First-principles data

| formula | case | functional | remark | W 4f7/2 core-level binding energy (CLBE, Fermi-level reference, aligned to one measured peak) [eV] | ΔE_B(W 4f7/2) relative to the substrate line [eV] |
|---|---|---|---|---|---|
| clean (110) surface of tungsten | surface W atom (bonded to 2 H and 10 W, and to C of the adsorbate; level with the adsorbate-free surface's top heavy atom) beside reacted Hf(NMe2)4 (split into C8H23HfN4 (on W) and H (on W)), coverage 0.88 per nm² | RPBE ΔSCF on r2SCAN+rVV10 geometries | its lab check passed, but had no case like this; other products may be lower | 31.31 | -0.08 |